Simulation summary

When Na3NpF7 in Cm is calculated with r2SCAN, the site moments (Np) is 2.57 μB.
We ran r2SCAN on NbNi4B2 in Cmmm and found that its site moments (Nb) is 0.04 μB.
We ran r2SCAN on V2NiPt8 in Immm and found that its site moments (V) is -0.14 μB and its site moments (Ni) is 0.80 μB.
We ran r2SCAN+rVV10 on C6H10Cl2CuN14 in P21/c and found that its site moments (Cu) is 0.62 μB and its site moments (Cl) is 0.10 μB.